Calculated properties

Task: estimate the SCAN result for Zn substituting for Cu (site 2 of 2) in famatinite Cu3SbS4 [I-42m] (16.7% Zn).
Answer: average DOS within approximately ±0.4 eV of the Fermi level 0.328 states/eV per atom

Q: What does PBE+D3(BJ) give for Al2AsO8P [I-4] (remark: doubtful: it includes the strain energy of another functional's geometry)?
A: The mixing enthalpy with respect to I-4 AlAsO4 and I-4 AlPO4 is 1.251 meV per atom.

Task: estimate the HSEsol result for Ge4SiSn3 [P3m1] (remark: doubtful: the step to a band edge, which was taken from another method's bands, may not hold here).
Answer: calculated HOMO-LUMO energy gap ΔEHL 0.000 eV

Task: estimate the PBEsol result for the (100) surface of orthorhombic ZnGeN2 [Pna21] (8.2 Å film).
Answer: average nearest-neighbor distance ⟨dNN⟩ 1.834 angstrom, height difference between the highest and lowest nuclei in the film 6.598 angstrom and minimum nearest-neighbour distance 1.757 angstrom